DFT results

clean W(110) surface, MoCl5 adsorbed on a full inhibitor layer of CF3C2H4SH (bound by CF3C2H4SH → C3H4SF3* + ½ H2; 6.1 per nm²), less one molecule per cell,, 10 Pa gas pressure, 1.48 nm² cell / transition-state theory on optB88-vdW//r2SCAN+rVV10 (remark: not checked against measurements; it binds more strongly between the inhibitors; the reference layer relaxed to a lower form; with estimated vibrations) / log10 of the equilibrium fractional coverage by the intact molecule, ignoring reactions (400 °C): -9.0
amorphous TiO2 with 4.1 OH per nm², carrying the product of Ru(acac)2(CO)2 → Ru(acac)2(CO)* + CO, reaction Ru(acac)2(CO)* + H2 → RuH(acac)(CO)* + Hacac, supercell area of 1.46 nm² / optB88-vdW//r2SCAN+rVV10 (remark: not checked against measurements; one patch of a glass that a learned potential made) / activation barrier (from the adsorbed state): 0.99 eV / transition-state energy (relative to the separated reactants): 0.89 eV / reaction energy (from the separated reactants to the adsorbed products): 0.84 eV / reaction energy (from the separated reactants to the separated products): 1.43 eV / desorption energy of the gaseous product: 0.59 eV
Si(100) (2×1) reconstructed surface with every dimer atom capped by one H, reaction Si-H* + NiCp2 → Si-Ni(C5H5)* + CpH (NiCp2 = bis(cyclopentadienyl)nickel), supercell area of 1.18 nm² / r2SCAN+rVV10 / length of the new Ni-Si bond in the product: 2.28 Å
amorphous WO3 with 4.1 OH per nm² (a model of tungsten's native oxide), MoCl5 adsorbed on a full inhibitor layer of ethanol (bound by EtOH + OH* → C2H5O* + H2O; 3.4 per nm²), less one molecule per cell,, 1.46 nm² cell, gas at 10 Pa / transition-state theory on r2SCAN+rVV10 (remark: not checked against measurements; one patch of a glass that a learned potential made; with estimated vibrations) / log10 of the equilibrium fractional coverage by the intact molecule, ignoring reactions (400 °C): -6.2
non-crystalline HfO2 with 6.7 surface OH groups per square nanometer, reaction O-H* + Hf(NEtMe)4 → O-Hf(NEtMe)3* + HNEtMe (Hf(NEtMe)4 = tetrakis(ethylmethylamido)hafnium) at a full inhibitor layer of ethanol (bound by EtOH + OH* → C2H5O* + H2O; 5.9 per nm²), less one molecule per cell,, 10 Pa gas pressure, 1.19 nm² cell / transition-state theory on optB88-vdW//r2SCAN+rVV10 (remark: not checked against measurements; crowded by its periodic images; one patch of a glass that a learned potential made; with estimated vibrations) / log10 of the rate constant of the reaction from the adsorbed state in s⁻¹ (250 °C): -13.3
Ge(100) (2×1) reconstructed surface with every dimer atom capped by one H, reaction Ge-H* + SiCl4 → Ge-SiCl3* + HCl, 10 Pa gas pressure, 1.28 nm² cell / transition-state theory on r2SCAN+rVV10 (remark: this method missed its lab check on sticking probabilities; with estimated vibrations) / log10 of the prefactor of the reaction from the adsorbed state in s⁻¹ (250 °C): 12.2 / log10 of the rate constant of the reaction from the adsorbed state in s⁻¹ (250 °C): -4.7
Si0.5Ge0.5(100) with Si-OH and Ge-H on every dimer, zigzagging between the two sides of the row, reaction Ge-H* + Ru(tmm)(CO)3 → Ge-Ru(CO)3(tmm·H)* (Ru(tmm)(CO)3 = tricarbonyl(trimethylenemethane)ruthenium), 10 Pa gas pressure, 1.22 nm² cell / transition-state theory on r2SCAN+rVV10 (remark: this method missed its lab check on sticking probabilities; one random arrangement of the alloy) / log10 of the net rate per site in s⁻¹, ignoring competing reactions (150 °C): -14.3 / log10 of the net rate per site in s⁻¹, ignoring competing reactions (250 °C): -11.7 / log10 of the net rate per site in s⁻¹, ignoring competing reactions (350 °C): -9.9 / log10 of the net rate per site in s⁻¹, ignoring competing reactions (450 °C): -8.9
clean Mo(110) vs. amorphous HfO2 with 6.7 OH/nm², initial uptake of bis(ethylbenzene)molybdenum with no inhibitor, precursor partial pressure 10 Pa / transition-state theory on rev-vdW-DF2//r2SCAN+rVV10 (no better than guessing on published processes) (remark: this method missed its lab check on sticking probabilities; first steps on ideal surfaces, not a film's selectivity; one patch of a glass that a learned potential made; the limits are for a further step that takes 1 s or no time; this approach missed its lab check on selectivity; uptake on HfO2 may be too low; uptake on Mo(110) may be too high) / lower limit of log10 of the uptake rate on Mo(110) over that on HfO2 (150 °C): 10.9 / lower limit of log10 of the uptake rate on Mo(110) over that on HfO2 (250 °C): 10.0 / lower limit of log10 of the uptake rate on Mo(110) over that on HfO2 (350 °C): 9.3 / upper limit of log10 of the uptake rate on Mo(110) over that on HfO2 (150 °C): 12.6 / upper limit of log10 of the uptake rate on Mo(110) over that on HfO2 (250 °C): 14.0 / upper limit of log10 of the uptake rate on Mo(110) over that on HfO2 (350 °C): 14.9
clean Ru(0001) surface, reaction [C4H9S]* + TiI4 → I* + [C4H9S]TiI3 at a full inhibitor layer of butanethiol (bound by BuSH → C4H9S* + ½ H2; 5.7 per nm²), less one molecule per cell,, 10 Pa gas pressure, 1.57 nm² cell / transition-state theory on rev-vdW-DF2//r2SCAN+rVV10 (remark: not checked against measurements; from a constrained structure, not a true saddle; the adsorbed precursor is ionized, so this holds only at about one per cell; the products lie above the transition state; the top may be a constrained point on the way into the layer; with estimated vibrations) / Arrhenius activation energy of the reaction from the adsorbed state (400 °C): 1.11 eV / log10 of the rate constant of the reaction from the adsorbed state in s⁻¹ (400 °C): 4.4
non-crystalline Si3N4 with 4.3 surface NH2 and 4.3 surface NH per square nanometer, reaction N-H* + Hf(NMe2)4 → N-Hf(NMe2)3* + HNMe2 (Hf(NMe2)4 = tetrakis(dimethylamido)hafnium) at a full inhibitor layer of benzoic acid (bound by PhCOOH + NH2* → C7H5O2* + NH3; 4.3 per nm²), less one molecule per cell,, supercell area of 1.16 nm² / r2SCAN+rVV10 (remark: not checked against measurements; a higher saddle may lie on the way; its edge-sharing tetrahedra may be unusually reactive; one patch of a glass that a learned potential made; the slab has a lower form) / transition-state energy (relative to the separated reactants): 2.89 eV / activation barrier (from the adsorbed state): 3.61 eV / shift of the transition-state energy by the inhibitor (inhibited less uninhibited surface, each at its best site): 3.80 eV
clean Co(0001) surface, reaction [C4H10O3P]* + HfCl4 → Cl* + [C4H10O3P]HfCl3* at a full inhibitor layer of butylphosphonic acid (bound by BuPO3H2 → PC4H10O3* + ½ H2; 5.4 per nm²), supercell area of 1.47 nm² / optB88-vdW//r2SCAN+rVV10 (remark: not checked against measurements) / reaction energy (from the separated reactants to the adsorbed products): 1.01 eV
bare TiN(100), reaction [C2H4S2]H* + MoO2Cl2 → [C2H4S2]MoO2Cl* + HCl at a full inhibitor layer of 1,2-ethanedithiol (bound by ethanedithiol → C2H5S2* + ½ H2; 3.4 per nm²), 1.78 nm² cell, gas at 10 Pa / transition-state theory on optB88-vdW//r2SCAN+rVV10 (remark: not checked against measurements; a higher saddle may lie on the way; an unconfirmed saddle; the reference layer relaxed to a lower form; with estimated vibrations) / log10 of the net rate per site in s⁻¹, ignoring competing reactions (250 °C): 2.2 / log10 of the net rate per site in s⁻¹, ignoring competing reactions (400 °C): 4.0 / log10 of the net rate per site in s⁻¹, ignoring competing reactions (550 °C): 3.7